{"formula": "TlEr2TaW2O12", "sg": "#15", "xc": "PBE0", "density [g cm⁻³]": 5.82}